DFT results

orthorhombic ordered CrSeBr₀.₅Cl₀.₅ [Pmm2, no. 25] was studied in r2SCAN+rVV10, where its m_h* along b equals 0.22 mₑ, its effective hole mass parallel to a equals 0.34 mₑ and its c-axis hole effective mass equals 12 mₑ.
Within r2SCAN+rVV10, AgCu2NbSe4 [P-42m] is found to have a hole eff. mass (ab plane) of 1.1 mₑ and a c-axis hole effective mass of 0.52 mₑ.
FrAuCl4 [C2/c] was studied in r2SCAN+rVV10, where its m_h* (10° from a*) equals 1.3 mₑ, its m_h* along b equals 8.5 mₑ and its valence-band hole effective mass at an angle of 10° to c equals 8.6 mₑ.
tetragonal Li₂NpO₂PrSe₂ [P4mm, no. 99] was studied in r²SCAN, where its hole eff. mass (ab plane) equals 23 mₑ and its c-axis hole effective mass equals 19 mₑ.
Within r²SCAN, monoclinic KLaO₃Pd [C2/m, no. 12] is found to have a m_h* along b of 1.2 mₑ and a c-axis hole effective mass of 12 mₑ.
rhombohedral ordered Sr₀.₅Ca₀.₅Te [R3̄m, no. 166] was studied in r2SCAN+rVV10, where its hole eff. mass (ab plane) equals 0.64 mₑ and its c-axis hole effective mass equals 0.61 mₑ.
Within r2SCAN+U, triclinic B₂Ba₂Fe₂MgO₁₈P₄ [P1, no. 1] is found to have an effective hole mass parallel to a of 18 mₑ.
Cs2Na3TlO4 [P21/c] was studied in r²SCAN, where its valence-band hole effective mass at an angle of 5° to c equals 2.3 mₑ, its m_h* (5° from a*) equals 8.0 mₑ and its m_h* along b equals 47 mₑ.
Within r2SCAN+rVV10, Ba2SiSe4 [Pnma] is found to have a m_h* along b of 0.75 mₑ, a c-axis hole effective mass of 1.1 mₑ and an effective hole mass parallel to a of 1.9 mₑ.
Within r²SCAN, orthorhombic BaCuO₇Po₂ [Ama2, no. 40] is found to have a c-axis hole effective mass of 0.86 mₑ and an effective hole mass parallel to a of 1.4 mₑ.
Tl2BaPuCl8 [P2/m] was studied in r2SCAN+rVV10, where its valence-band hole effective mass at an angle of 13° to c equals 0.75 mₑ, its m_h* along b equals 1.5 mₑ and its m_h* (13° from a*) equals 1.7 mₑ.
Within r2SCAN+rVV10, monoclinic DyP₂Se₆Tl [P2₁, no. 4] is found to have an effective hole mass parallel to a of 0.61 mₑ, a m_h* along b of 1.4 mₑ and a c-axis hole effective mass of 2.3 mₑ.